Simulation summary

r2SCAN+rVV10 gives CaPtSc6I12 (calcium platinum scandium iodide) (R-3, #148) a formation energy of -1.42 eV per atom.